Q: What does DFT-HSE06 give for trigonal S1 Se3 Zn4 (P3m1, No. 156) (at 3 GPa)?
A: The cell length a is 3.921 Å, the cell length c is 12.88 Å, the density is 5.138 g/cc, the ⟨dNN⟩ is 2.388 Å, the distance from selenium to the closest atom in its first coordination shell is 2.418 Å and the maximum distance from Se to its first-shell neighbors is 2.442 Å.

Task: estimate the r2SCAN+D3(BJ) result for tetragonal Ag1 Cu1 S4 Sc2 (I4̄2m, No. 121).
Answer: electron band mass 1.45 m0

Q: What does DFT-HSE06 give for Sc4CS3 (Cmmm)?
A: The elastic-constant Debye temperature TD is 622.9 K.

Q: What does SevenNet-l3i5 (machine-learned potential) give for ScTiZr6Cu4 (I4mm) (-2.4% biaxial strain in the (001) plane)?
A: The lowest ω_opt(Γ) (< 0 if imaginary) is 61.46 cm-1.

Q: What does DFT-r2SCAN give for marcasite-type RuN₂?
A: The atomic volume is 9.0 Å³ per atom.

Q: What does DFT-r2SCAN give for tetragonal Au2 Ba1 Mg1 Zn1 (I4̄m2, No. 119)?
A: The electronic DOS in a window of about ±0.2 eV centered on the Fermi energy is 0.401 states/eV per atom, the direction-averaged ωp is 4.627 eV, the intraband plasma energy for polarisation parallel to the basal plane is 4.986 eV, the bare c-axis plasma frequency ωp,c is 3.807 eV, the direction-averaged ρλ is 17.32 10⁻¹⁶ Ω m² and the resistivity–mean free path product in the basal plane is 14.65 10⁻¹⁶ Ω m².

Task: estimate the SevenNet-0 (machine-learned potential) result for tetragonal Cu1 O4 Sc2 (P4/ncc, No. 130) (remark: not the ground state).
Answer: lowest ω_opt(Γ) (< 0 if imaginary) 123.8 cm-1

Q: What does WC give for rhombohedral Ga1 N2 Sc1 (R3̄m, No. 166) (-1% uniaxial strain along [0001])?
A: The atomic volume is 10.4 Å³ per atom.

Task: estimate the DFT-PBEsol result for trigonal Cs1 S2 Sc1 (P3̄m1, No. 164).
Answer: elastic-constant Debye temperature TD 302.6 K

Q: What does r2SCAN+D3(BJ)-ATM give for cubic O3 Ra1 Sn1 (Pm3̄m, No. 221)?
A: The computed minimum direct energy gap is 1.427 eV.

Task: estimate the DFT-PBEsol result for trigonal Ga1 In2 N6 Sc3 (P3m1, No. 156) (+1.12% shear strain between [1-100] and [0001]).
Answer: strain energy per atom 0.276 meV atom⁻¹ and shearing stress (τ) 0.561 GPa

Task: estimate the DFT-HSE06 result for cubic Ba1 Te1 (Pm3̄m, No. 221).
Answer: computed minimum direct energy gap 1.728 eV

Task: estimate the PET-OMat-S (machine-learned potential) result for trigonal Cd6 S2 Se3 Te1 (P3m1, No. 156).
Answer: incompressibility 45 GPa

Task: estimate the DFT-r2SCAN result for orthorhombic Co1 Cu1 Ni1 (Imm2, No. 44).
Answer: lowest ω_opt(Γ) (< 0 if imaginary) 140.9 cm-1

Q: What does DFT-r2SCAN give for orthorhombic Ba1 S4 Sn1 Sr1 (Ama2, No. 40)?
A: The E_form is -1.68 eV/atom.

Task: estimate the DFT-PBEsol result for ScZrIn (I4mm) (remark: without LO-TO splitting).
Answer: top zone-centre optical mode 225 cm-1